Calculated properties

We ran r²SCAN on strontium-site calcium in orthorhombic SZO [Pnma] (on 1 of 8 sublattice sites) and found that its cell parameter a is 5.832 Å, its b-axis lattice constant is 8.185 Å, its c is 5.769 Å, its doped-site bond distance d_avg, averaged over the 8 nearest neighbours is 2.638 Å and its relative change in volume per atom is -0.825 %.
When Ba3NbSn2O9 [P-3m1] is calculated with r²SCAN, the volume is 14.6 A^3/atom.